Computed values

Within r2SCAN+rVV10, the band of the antisymmetric C-H stretch of CH2 bonded to C and N (2 modes per cell) at the reacting site after the step O-H* + SiMe3(NEt2) → O-SiMe2(NEt2)* + CH4 on amorphous SiO2 with a surface OH density of 4.1 nm⁻² (A_cell = 1.5 nm²) (remark: such values missed their lab check in r2SCAN+rVV10; one small patch, and a learned potential made the glass; the product may have lower forms) is found to have an ω_harm (lowest mode of the band) of 3042 cm^-1 and a highest harmonic frequency in the band of 3060 cm^-1.